Calculated properties

Compound, Symmetry, Case, Method, Remark, Result
"W(110), with half a layer of O in threefold hollows (2×1)", -, "band of the symmetric W-O stretch of O bonded to three W (8 modes per cell), 1.1 nm² cell", GGA-PBEsol, -, mean length of the stretching bonds 2.052 Å
wurtzite AlN, P63mc, "Ni on Al's site, neutral, 3 unpaired electrons", GGA-PBEsol, -, distance from Ni to N (the 3 nearest N) 1.93 Å; stretching force constant between Ni and N (the 3 nearest N) 6.2 eV/Å²; distance from Ni to N (the 4th nearest N) 1.95 Å; stretching force constant between Ni and N (the 4th nearest N) 5.6 eV/Å²
a-InGaZnO (In:Ga:Zn = 1:1:2), -, "In atom (neighbours O at 2.08, 2.14, 2.23, 2.26, 2.27 and 2.36 Å; nearest metal Zn at 2.99 Å; 5.22 Å from the defect) at an O vacancy holding one H (charge 0; as H on metal; the missing O was bonded to 1 Ga and 2 Zn; nearest metals Ga at 1.8 Å, Zn at 2.1 Å, Zn at 2.7 Å, Zn at 2.8 Å and Zn at 3.7 Å)", HSE06 on r2SCAN geometries, not checked against measurements; a learned potential made the glass; it may ionize in a larger cell; this method's Ga and In couplings were 30 to 70% too small in two measured radicals; the isotropic part lacks core polarization; this form is never the stable one in HSE06, isotropic ¹¹⁵In hyperfine coupling 119 MHz; principal ¹¹⁵In hyperfine value (smallest in size) 117 MHz; principal ¹¹⁵In hyperfine value (middle in size) 117 MHz; principal ¹¹⁵In hyperfine value (largest in size) 122 MHz
Ir on Zr(0001) in pseudomorphic registry, -, -, RPBE, the same calculation in r2SCAN+rVV10 missed its lab check on wetting; the slab's magnetism may be an artefact, "energy per atom to add monolayer 1 from the unstrained bulk metal (negative if it wets) -0.39 eV; energy per atom to add monolayer 2 from the unstrained bulk metal 1.79 eV; energy per atom to add monolayer 3 from the unstrained bulk metal 0.61 eV; change in surface energy from the first monolayer, against the bulk metal -0.69 J/m²; binding energy per atom of the first monolayer against free atoms (positive if bound) 6.92 eV; energy per atom to bury the first monolayer under the substrate's top layer -0.43 eV"
Nb₇Ru₆B₈, "P6/m, no. 175", r2SCAN structure, r2SCAN+SOC, -, "product ρλ of resistivity and mean free path (constant mean free path, along a) 42.2 ×10⁻¹⁶ Ω m²; product ρλ of resistivity and mean free path (constant mean free path, along c) 12.6 ×10⁻¹⁶ Ω m²; product ρλ of resistivity and mean free path (constant mean free path, from the conductivity's mean over directions) 23.7 ×10⁻¹⁶ Ω m²"
anatase TiO2 with 1 Al for Ti and 1 P for Ti in 16 formula units, -, "lowest arrangement found, stress-free, space group P1", r2SCAN+rVV10, not checked against measurements, largest displacement of O from its ideal site 0.63 Å
substitutional Pt on the S site in freestanding 2H-MoS₂ monolayer, -, -, dielectric-dependent range-separated hybrid r2SCAN, a charge is only barely stable, most stable charge with Fermi level in mid gap 0.00 e; highest stable charge 1 e; lowest stable charge -1 e
the gas-phase dissociative ionization e⁻ + TaS → Ta⁺ + S + 2 e⁻, -, -, CCSD(T)//ωB97X-D3(BJ), not checked against measurements; a large triples correction; a ground state's spin is unsure; an atom's spin-orbit lowering may be too small, thermochemical threshold energy at 0 K 13.11 eV
"H-passivated Si(110) slab, one H per top Si atom, with 4.8 HCl per square nanometre adsorbed on it", -, 1.25 nm² cell, HSE06//r2SCAN+rVV10, "a rebuilt layer, which a real surface needn't reach; r2SCAN+rVV10 missed its lab check on level shifts", highest occupied level of the slab's upper half (relative to vacuum) -5.98 eV; lowest unoccupied level of the slab's upper half (relative to vacuum) -4.21 eV
Al-doped rutile TiO₂ with 2 Al replacing Ti and 1 O vacancy per 8 formula units, -, "lowest arrangement found, (101) film strained 50% of the way to the lattice of RuO2, space group P1", r2SCAN+rVV10, not checked against measurements, effective coordination number of Ti 5.4; largest displacement of Ti from its ideal site 0.43 Å; largest displacement of O from its ideal site 0.28 Å
atomic sulfur incorporated interstitially just below the Si-terminated (111) facet of C54 TiSi₂, -, "axes a < b < c, 1.5 S atoms/nm², most stable site 2.15 to 4.3 Å deep", rev-vdW-DF2, "the clean surface is partly reconstructed; metastable, as a structure with a displaced host atom lies over 1 eV lower", largest displacement of a host atom 0.61 Å; strain energy of the host lattice 3.44 eV
HfO2, Pca21, interstitial Ar, r²SCAN, the guest may have taken a host atom's site, "distance from the Ar atom to its nearest neighbour, Hf (charge +3) 2.45 Å; distance from the Ar atom to its nearest neighbour, Hf (charge +2) 2.44 Å"